amorphous SiO2 with 4.1 OH/nm², reaction O-H* + RuO4 → O-RuO3(OH)* at a full inhibitor layer of 1,2,4-triazole (bound by triazole + OH* → C2H2N3* + H2O; 3.4 per nm²), less one molecule per cell,, 1.45 nm² supercell, gas pressure 10 Pa by transition-state theory on rev-vdW-DF2//r²SCAN+rVV10 (remark: not checked against measurements; one patch of a glass that a learned potential made; the slab has a lower form; with estimated vibrations) → log k (base 10, k in s⁻¹) for the surface reaction from the adsorbed state at 250 °C -0.3
amorphous Si3N4 with 4.3 NH2 and 4.3 NH per nm², reaction [C5H7O2]* + Mo(NMe2)4 → NMe2* + [C5H7O2]Mo(NMe2)3 (Mo(NMe2)4 = tetrakis(dimethylamido)molybdenum) at a full inhibitor layer of acetylacetone (enol) (bound by Hacac + NH2* → C5H7O2* + NH3; 3.4 per nm²), less one molecule per cell,, 1.16 nm² cell, gas at 10 Pa by transition-state theory on optB88-vdW//r²SCAN+rVV10 (remark: not checked against measurements; from a constrained structure, not a true saddle; its edge-sharing tetrahedra may be unusually reactive; one patch of a glass that a learned potential made; the slab has a lower form; with estimated vibrations) → log k (base 10, k in s⁻¹) for the surface reaction from the adsorbed state at 250 °C -26.8
amorphous Al2O3 with 7.2 OH/nm², reaction [C2H3O2]* + MoOF4 → F* + [C2H3O2]MoOF3* at a full inhibitor layer of acetic acid (bound by AcOH + OH* → C2H3O2* + H2O; 5.4 per nm²), less one molecule per cell,, 1.11 nm² supercell, gas pressure 10 Pa by transition-state theory on HSE06-D3(BJ)//r²SCAN+rVV10 (remark: not checked against measurements; an unconfirmed saddle; one patch of a glass that a learned potential made; the reference layer relaxed to a lower form; the slab has a lower form; with estimated vibrations) → log k (base 10, k in s⁻¹) for the surface reaction from the adsorbed state at 400 °C 6.5
amorphous HfO2 with 6.7 OH/nm², reaction [C2H3O2]* + Hf(NEtMe)4 → NEtMe* + [C2H3O2]Hf(NEtMe)3* (Hf(NEtMe)4 = tetrakis(ethylmethylamido)hafnium) at a full inhibitor layer of acetic acid (bound by AcOH + OH* → C2H3O2* + H2O; 6.7 per nm²), less one molecule per cell,, 1.19 nm² supercell, gas pressure 10 Pa by transition-state theory on rev-vdW-DF2//r²SCAN+rVV10 (remark: not checked against measurements; an unconfirmed saddle; crowded by its periodic images; one patch of a glass that a learned potential made; with estimated vibrations) → log k (base 10, k in s⁻¹) for the surface reaction from the adsorbed state at 250 °C -5.9
bare Ru(0001), reaction [C6H5N]H* + HfCp(NMe2)3 → [C6H5N]Hf(C5H5)(NMe2)2* + HNMe2 (HfCp(NMe2)3 = (cyclopentadienyl)tris(dimethylamido)hafnium) at a full inhibitor layer of aniline (bound by aniline → C6H6N* + ½ H2; 1.9 per nm²), 1.57 nm² cell, gas at 10 Pa by transition-state theory on rev-vdW-DF2//r²SCAN+rVV10 (remark: not checked against measurements; with estimated vibrations) → log k (base 10, k in s⁻¹) for the surface reaction from the adsorbed state at 250 °C 2.7